DFT results

[DFT-PBEsol] Cu4Sn2S2Te3Se [P1]: volume = 24 Å³ per atom
[Stillinger-Weber (force field)] HgZnSe2 [Cm], at 1 GPa: volume = 25 Å³ per atom
[N12] InAl5PAs5 [Pmm2], at 8 GPa: volume = 21 Å³ per atom
[WC] SrCaS2 [P4/mmm]: volume = 25 Å³ per atom